Simulation summary

| crystal | case | method | remark | ¹⁷O quadrupolar coupling constant C_Q [MHz] |
|---|---|---|---|---|
| amorphous InGaZnO4 of low density (5.24 g/cm³) | O atom (bonded to 3 In and 1 Ga; to 2 In and 1 Ga without the defect; 2.65 Å from the defect) at interstitial H (charge -1; as H on metal; nearest metals Ga at 1.6 Å, In at 2.7 Å, Ga at 2.7 Å, Ga at 2.9 Å and Zn at 2.9 Å) | LAK on r2SCAN geometries | such values missed their lab check; a learned potential made the glass; usually not the lowest form at this charge | 2.57 |